{"formula": "KN3(112)/GeS(100) junction", "xc": "r2SCAN+rVV10 with HSE06 band edges", "valence band lineup (KN3 measured from GeS) [eV]": -0.97, "conduction band lineup (KN3 measured from GeS) [eV]": 2.86}
{"formula": "InN(10-10)/Si(110) junction", "xc": "r2SCAN+rVV10 with HSE06 band edges", "remark": "this method missed its lab check", "valence band lineup (InN measured from Si) [eV]": -1.10, "conduction band lineup (InN measured from Si) [eV]": -1.53}
{"formula": "hexagonal MoTe2(0001)/LiO(0001) junction", "xc": "r2SCAN+rVV10 with HSE06 band edges", "valence band lineup (MoTe2 measured from LiO) [eV]": 0.06, "conduction band lineup (MoTe2 measured from LiO) [eV]": -3.09}
{"formula": "P-4m2 Si3Ge(112) [diamond structure (110)] on P-4m2 Ga2AsP(112) [zincblende (110)]", "xc": "HSE06 hybrid DFT", "remark": "not checked against measurements", "valence band lineup (Si3Ge measured from Ga2AsP) [eV]": 0.29, "conduction band lineup (Si3Ge measured from Ga2AsP) [eV]": -0.63}